First-principles data

Compound & System & Theory & Remark & Result \\
\hline
amorphous InGaZnO_x (In/Ga/Zn molar ratio 5/1/6) & O atom (bonded to 4 Zn; 3.66 Å from the defect) at interstitial H (charge -1; as a hydroxyl; nearest metals Zn at 2.2 Å, Zn at 2.4 Å, In at 2.5 Å, Zn at 2.7 Å and In at 2.7 Å) & HSE06 on r2SCAN geometries & such values missed their lab check; a learned potential made the glass; it may ionize in a larger cell; metals trap two of the electrons, and in HSE06 such forms are almost never as stable as charge +1 & ¹⁷O NMR quadrupolar coupling parameter C_Q 2.00 MHz \\
amorphous InGaZnO_x (In/Ga/Zn molar ratio 3/1/1) & O atom (bonded to 3 In and 1 Zn; 3.56 Å from the defect) at interstitial H (charge -1; as a hydroxyl; nearest metals Zn at 2.5 Å, In at 2.6 Å, In at 2.6 Å, Ga at 2.6 Å and In at 2.9 Å) & DFT-r2SCAN & such values missed their lab check; a learned potential made the glass; metals trap two of the electrons, and in HSE06 such forms are almost never as stable as charge +1; includes a lasting rearrangement of the glass & ¹⁷O NMR quadrupolar coupling parameter C_Q 1.79 MHz; η (EFG) 0.52 \\
amorphous Ga-Zn mixed oxide with a molar Ga-to-Zn ratio of 5:1 & O atom (bonded to 2 Ga and 1 Zn at 1.83 to 2.11 Å), defect-free, quenched sample 3 & r2SCAN with semicore states & such values missed their lab check; a learned potential made the glass & ¹⁷O NMR quadrupolar coupling parameter C_Q 4.70 MHz \\
amorphous In-Ga mixed oxide with a molar In-to-Ga ratio of 3:1 & O atom (bonded to 4 In at 2.07 to 2.29 Å), defect-free, quenched sample 8 & r2SCAN with semicore states & such values missed their lab check; a learned potential made the glass & ¹⁷O NMR quadrupolar coupling parameter C_Q 2.14 MHz \\
amorphous In-Ga mixed oxide with a molar In-to-Ga ratio of 1:5 & O atom (bonded to 3 Ga; 3.90 Å from the defect) at an O vacancy holding one H (charge -1; as H on metal; the missing O was bonded to 1 In and 2 Ga; nearest metals Ga at 1.4 Å, Ga at 1.6 Å, In at 2.4 Å, Ga at 2.8 Å and Ga at 3.4 Å) & LAK on r2SCAN geometries & such values missed their lab check; a learned potential made the glass; metals trap two of the electrons, and in HSE06 such forms are almost never as stable as charge +1 & ¹⁷O NMR quadrupolar coupling parameter C_Q 4.82 MHz \\
amorphous Ga-Zn mixed oxide with a molar Ga-to-Zn ratio of 1:2 & O atom (bonded to 3 Zn at 1.84 to 1.87 Å), defect-free, quenched sample 3 & LAK on r2SCAN geometries & such values missed their lab check; a learned potential made the glass & ¹⁷O NMR quadrupolar coupling parameter C_Q 4.44 MHz \\
amorphous In$_2$O$_3$ & O atom (bonded to 3 In at 2.03 to 2.09 Å), defect-free, quenched sample 6 & LAK on r2SCAN geometries & such values missed their lab check; a learned potential made the glass & ¹⁷O NMR quadrupolar coupling parameter C_Q 4.57 MHz \\
amorphous In-Ga-Zn oxide (In:Ga:Zn = 1:3:6) & O atom (bonded to 4 Zn; to 5 Zn without the defect; 1.67 Å from the defect) at an O vacancy (charge +2; the missing O was bonded to 1 In and 3 Zn; nearest metals Zn at 2.0 Å, Zn at 2.0 Å, In at 2.4 Å, Zn at 2.5 Å and Zn at 2.9 Å) & LAK on r2SCAN geometries & such values missed their lab check; a learned potential made the glass & ¹⁷O NMR quadrupolar coupling parameter C_Q -2.51 MHz \\